CaHf15O31 [P1, No. 1] by r2SCAN meta-GGA → Vzz(Ca) 6.12 ×10²¹ V/m², (Vxx − Vyy)/Vzz at the Ca site 0.54, Ca NQCC (absolute value) 6.04 MHz, Ca NQR frequency ν_NQR (highest line) 1.26 MHz
Cs2Y2Bi2S [I4/mmm, No. 139] by r²SCAN+rVV10 → Vzz(Cs) -3.60 ×10²¹ V/m², (Vxx − Vyy)/Vzz at the Cs site 0.00, Cs NQCC (absolute value) 0.298 MHz, Cs NQR frequency ν_NQR (highest line) 0.064 MHz, Vzz(Y) -7.71 ×10²¹ V/m², (Vxx − Vyy)/Vzz at the Y site 0.98